According to AM05, Hf6Nb2WIn3 in Cmmm (remark: doubtful: it includes the strain energy of another functional's geometry) has a formation energy from the elements of -0.16 eV atom⁻¹. According to PET-OMat-S (machine-learned potential), Nb5In in P4/mmm has a lowest Γ-point phonon frequency excluding acoustic modes (imaginary reported as negative) of 63.96 cm-1. According to DFT-PBEsol, BaZn2O3 in Immm (in the SrZn2O3 lattice) has a calculated VBM–CBM gap of 1.72 eV. According to r2SCAN+rVV10, tungsten(V) oxytribromide (WOBr3) in C2/m has a minimum first-shell distance around Br of 2.416 angstrom and a distance from Br to its farthest first-shell neighbor of 2.640 angstrom. According to DFT-PBEsol, MgHg5Se4Te2 in P3m1 (under biaxial strain of -2% in the (0001) plane) (remark: without LO-TO splitting) has a top zone-centre optical mode of 263 cm-1. According to DFT-PBEsol, Ti2FeIr2PdAl2 in P-4m2 (+2% biaxial strain in the (001) plane) has a net spin moment of 0.06 Bohr magnetons per atom. At the DFT-HSE06 level, GaAlAsN in P3m1 (remark: doubtful: it includes the strain energy of another functional's geometry) shows a formation energy from the elements of -0.32 eV atom⁻¹. According to DD-RSH-CAM, Ba2CdO3 in P-3m1 has a calculated lowest direct bandgap of 4.528 eV. At the DFT-r2SCAN level, Y3GaO6 in R3 shows a formation energy from the elements of -3.38 eV atom⁻¹. According to DFT-PBEsol, MgTiAuZn in F-43m (remark: without LO-TO splitting) has a top zone-centre optical mode of 272 cm-1. At the DFT-HSE06 level, TaW4 in R-3m (under biaxial strain of +2% in the (11-20) plane) shows a D(E) averaged from about 0.2 eV below to about 0.2 eV above E_F of 0.316 states/eV per atom, an E(ε) − E(0) of 18.32 meV per atom and a mean in-plane stress (negative in compression) of 9.050 GPa. At the DFT-HSE06 level, Ba3GeN in Pm-3m shows a calculated VBM–CBM gap of 0.00 eV.